DFT results

TM run on NbSn₃S₇Se in P3m1, substitutional In on the Sn site (In_Sn) (site 3 of 3), 1 out of 9 finished: density of states within about 0.4 eV of the Fermi level = 0.352 states/eV per atom
DFT-LDA run on Ga₃Al₄P₇ in R3, neutral Al vacancy (V_Al) (site 1 of 2), calculated in a cell of 28 atoms (remark: doubtful: the moment doesn't fit the electron count, so bands are partly filled on this k-mesh) finished: net spin moment of the cell = 2.161 μB, largest spin moment on one atom = 0.447 μB
PET-OMat-S (machine-learned potential) run on CaGe₂P₂ in R-3m (remark: doubtful: it includes the strain energy of another functional's geometry) finished: formation energy = -0.4 eV per atom
DFT (PBEsol) run on CsKPtTe₂ in Imm2 finished: elastic Debye temperature = 112.8 K
r2SCAN meta-GGA run on HfZr₂C₃ in I4/mmm, (001) surface plane, 13.9 Å thick finished: mean distance to the nearest neighbour = 2.289 Å, distance between the film's outermost nuclei = 11.65 Å, shortest distance between two atoms = 2.234 Å
DFT (PBEsol) run on V₂Mo₅ in C2/m, (001) surface plane, 20.4 Å thick finished: density of states within about 0.2 eV of the Fermi level = 0.640 states/eV per atom
AM05 run on Ca₂HfPt₇P₃ in F222, substitutional Pd on the Pt site (Pd_Pt) (site 2 of 4), 1 out of 14 finished: density of states within about 0.4 eV of the Fermi level = 0.339 states/eV per atom
OFR2 run on ordered In₀.₅Al₀.₅Cl₃ in C2, ultrathin sheet, 4-layer stack finished: electron affinity = 3.8 eV